Computed values

1. Al-substituted polar orthorhombic HfO<sub>2</sub> with Al on 6.25% of cation sites, having compensating vacancies on 1.56% and uncompensated vacancies on 1.56% of its O sites, zero stress, single Hf<sub>30</sub>Al<sub>2</sub>O<sub>62</sub> SQS, single domain, axis 1 ∥ long axis, axis 3 ∥ P (fluorite reference): hybrid DFT (HSE06) (remark: not checked against measurements) elastic modulus C44 81 GPa, elastic modulus C55 62 GPa, elastic modulus C66 109 GPa
2. gas-phase ligand exchange Mo(CH2CHCH2)Cp(CO)2 + Al(CH3)3 → Mo(CH2CHCH2)(CH3)(CO)2 + Al(CH3)2Cp: transition-state theory with Eckart tunneling on PW6B95-D3(BJ)//ωB97X-D3(BJ) (remark: not checked against measurements) log10(k<sub>∞</sub>/cm³ molecule⁻¹ s⁻¹) at 100 °C -37.1, log10(k<sub>∞</sub>/cm³ molecule⁻¹ s⁻¹) at 200 °C -31.4, log10(k<sub>∞</sub>/cm³ molecule⁻¹ s⁻¹) at 300 °C -28.5, log10(k<sub>∞</sub>/cm³ molecule⁻¹ s⁻¹) at 400 °C -26.5
3. H⁻ production by DEA to gas-phase CoH(CO)<sub>2</sub> with Co(CO)<sub>2</sub> as the neutral fragment: B2GP-PLYP-D3(BJ)//ωB97X-D3(BJ) (remark: not checked against measurements; the double hybrid and the other functionals disagree; spin-contaminated) thermodynamic threshold energy at 0 K 0.74 eV
4. amorphous InGaZnO<sub>4</sub> quenched at 3 K/ps, O atom (bonded to 1 In and 2 Ga at 1.83 to 2.16 Å) (the lower in coupling of 2 such), defect-free, melt-quenched sample 1: LAK on r2SCAN geometries (remark: such values missed their lab check; a learned potential made the glass) C_Q (e²qQ/h) of ¹⁷O 3.86 MHz
5. P-doped wurtzite Al<sub>0.67</sub>Sc<sub>0.33</sub>N (4.17% anion substitution), stress-free, Al<sub>32</sub>Sc<sub>16</sub>P<sub>2</sub>N<sub>46</sub> SQS supercell, one configuration: hybrid DFT (HSE06) (remark: the same calculation in r2SCAN+rVV10 missed its lab check) kt² 14.8 %
6. elemental silicon [#227], nitrogen interstitial at the extrinsic Frank partial, Burgers vector 1/3⟨111⟩, line along ⟨110⟩, fault plane (111), core structure: 5/7 ring, with every atom fourfold, one defect per 15.4 Å of line: DFT (r2SCAN) (remark: this method missed its lab check) binding energy to the dislocation (positive = attractive) at a Fermi level 0.16 eV above the VBM 2.34 eV, binding energy to the dislocation (positive = attractive) at a Fermi level 0.42 eV above the VBM 2.34 eV
7. uncovered (111) face of CoSi<sub>2</sub> with a terminal silicon–cobalt–silicon trilayer, Si atom (bonded to 4 O, and to Co of the surface) of intact adsorbed Si(OEt)4, adsorbed at an areal density of 0.91/nm²: PBEsol ΔSCF on r2SCAN+rVV10 geometries (remark: not checked against measurements) core-level Si 2p3/2 binding-energy shift (relative to Si bonded to 4 O in gaseous Si(OEt)4, after adding the adsorbate-free surface's work function) 0.06 eV
8. pristine monoclinic ZrO<sub>2</sub>(-111) slab after adding 6.8 HCl per nm² as adsorbate, periodic surface cell, 1.33 nm² in area: rev-vdW-DF2//r2SCAN+rVV10 (remark: a rebuilt layer, which a real surface needn't reach) shift of the vacuum level from the unmodified surface, relative to the potential deep in the slab 1.46 eV
9. H interstitial in amorphous In-Ga-Zn-O (In:Ga:Zn = 2:2:1), 168-atom supercell, sample 3: HSE06 (relaxed in HSE06) + transition-state theory with r2SCAN prefactors (remark: a learned potential made the glass; the activation energy is too high, to judge by measurements) base-10 logarithm of the defect diffusivity in cm²/s at 100 °C in the +1 charge state -18.4, base-10 logarithm of the defect diffusivity in cm²/s at 200 °C in the +1 charge state -14.9, base-10 logarithm of the defect diffusivity in cm²/s at 300 °C in the +1 charge state -12.6, base-10 logarithm of the defect diffusivity in cm²/s at 400 °C in the +1 charge state -11.0
10. gaseous CF3COMe, name: 1,1,1-trifluoroacetone: r2SCAN-D4//ωB97X-D3(BJ) adiabatic ionization energy 10.08 eV
11. m-HfO<sub>2</sub> (111) slab in vacuum (P21/c, 3 cation layers), in-plane cell optimized, areas taken as A<sub>0</sub> (as cut), no surface passivation: r2SCAN+rVV10 (remark: not checked against measurements) ECoN in cation layer 1 from the surface (mean of both sides) 5.6, ECoN in cation layer 2 from the surface (mean of both sides) 6.6
12. gas-phase ion-pair formation e⁻ + P(iPr)Cl2 → P(iPr)Cl⁺ + Cl⁻ + e⁻: PBE0-D3(BJ)//ωB97X-D3(BJ) (remark: not checked against measurements) thermodynamic threshold energy at 0 K 7.81 eV
13. the reaction Al(CH3)3Cl* + MoO2Cl* → Al(CH3)2Cl* + MoO2(CH3)Cl* on Mo(111): harmonic transition-state theory on RPBE//rev-vdW-DF2 (remark: close to its periodic image, so may depend on the cell's size; the barrier may be far too high, as the path may not begin at the reactant's lowest pose; only an estimate, as no saddle converged; further bonds break past the saddle) 200 °C forward rate constant per site at unit coverages, log10(k/s⁻¹) 1.6, 300 °C forward rate constant per site at unit coverages, log10(k/s⁻¹) 3.6, 400 °C forward rate constant per site at unit coverages, log10(k/s⁻¹) 5.0, log10 of the backward rate constant in site⁻¹ s⁻¹ at 300 °C and unit coverages -4.2
14. removal of CO from gaseous Pt(CO)<sub>3</sub>(PH<sub>3</sub>) to leave Pt(CO)<sub>2</sub>(PH<sub>3</sub>): PBE0-D3(BJ)//ωB97X-D3(BJ) (remark: not checked against measurements) BDE at 0 K 0.85 eV
15. conversion of hexafluoroacetylacetonate and HCOOH to hexafluoroacetylacetone (enol) and HCOO on copper (111) (all species adsorbed), Hhfac: hexafluoroacetylacetone (enol), hfac: hexafluoroacetylacetonate: rev-vdW-DF2 (remark: this method missed its lab check) E<sub>a</sub> relative to separately adsorbed reactants 0.04 eV
16. ring opening of adsorbed cyclo[CCCCHCHCH] to CCHCHCHCC* on Rh(211): RPBE//rev-vdW-DF2 (remark: the barrier may be too low, as DFT didn't follow the whole path) barrier height from the adsorbed reactant to the transition state 0.76 eV
17. cadmium monosulfide [#186], As substituting for S at the I2 intrinsic stacking fault on (0001), in the q = -1 charge state: DFT (r2SCAN) (remark: not checked against measurements) dopant segregation energy at the site closest to the fault plane, taken from the side of the polar fault with the lower dopant energy, negative values meaning segregation is favored 0.018 eV, minimum segregation energy over sites near the planar fault, for the side of the polar fault on which the defect has the lower energy, negative if bound to the fault -0.006 eV
18. Y-doped anatase TiO<sub>2</sub> with 2 Y on the Ti sublattice and 2 H at interstitial sites per 8 f.u., lowest-energy configuration found, zero stress, space group P1: r2SCAN+rVV10 (remark: not checked against measurements; the anatase cell is partly reconstructed) mean Ti–X distance (X = bonded atom) 1.911 Å, min. Ti bond length 1.834 Å, effective coordination number (ECN) of titanium 5.1, Δr<sub>max</sub>(Ti) from the ideal site 0.75 Å, mean Y–X distance (X = bonded atom) 2.312 Å, min. Y bond length 2.204 Å
19. CH3CH2CH2 adsorbed on Al/Ir-terminated IrAl(110): RPBE//rev-vdW-DF2 (remark: the same calculation in rev-vdW-DF2 missed its lab check) E<sub>f</sub> (vs. CH<sub>4</sub>(g), H<sub>2</sub>(g)) 2.58 eV
20. the gas-phase reaction B(iBu)Cl2 → BHCl2 + Me2C=CH2: transition-state theory on ωB97M-V//PBE0-D3(BJ) (remark: not checked against measurements) lg(k∞/s⁻¹) at T = 200 °C -2.8, lg(k∞/s⁻¹) at T = 300 °C -0.1, lg(k∞/s⁻¹) at T = 400 °C 1.9
21. Al(CH3CH(CH2)CH3)2(hfac) adsorbed on Al-terminated θ-CuAl2(001), hfac: hexafluoroacetylacetonate: optB88-vdW//rev-vdW-DF2 (remark: the same calculation in rev-vdW-DF2 missed its lab check) ΔE<sub>ads</sub> (negative for stable adsorption) -2.99 eV, formation energy relative to Al(s), CH<sub>4</sub>(g), H<sub>2</sub>O(g), HF(g) and H<sub>2</sub>(g) 9.49 eV
22. BH<sub>3</sub> on Si<sub>0.5</sub>Ge<sub>0.5</sub>(100)-(2×1):H, one H on every dimer atom, coverage 0.82 × 10¹⁴ cm⁻², molecular state: HSE06-D3//r2SCAN+rVV10 (remark: not checked against measurements; one random arrangement of the alloy) adsorption energy per half B<sub>2</sub>H<sub>6</sub> molecule consumed, free B<sub>2</sub>H<sub>6</sub> as reference 0.13 eV
23. amorphous Ga-Zn oxide (Ga:Zn = 5:1), Ga atom (bonded to 5 O at 1.84 to 2.18 Å), defect-free, quenched sample 2: DFT (r2SCAN) (remark: such values missed their lab check; a learned potential made the glass; the sign means little, as η is near 1) C_Q(⁷¹Ga) 15.4 MHz, quadrupolar asymmetry 0.93
24. gallium monophosphide, V<sub>P</sub>, charge +2, spin 1/2, about C3v symmetry, nucleus: Ga with 4 P at 2.35 to 2.40 Å, 6.84 Å from the atom with the most spin, mean of 3 alike: DD-PBE0 on HSE06 geometries (remark: this charge is never the stable one) local spin population from Voronoi analysis 0.004 electrons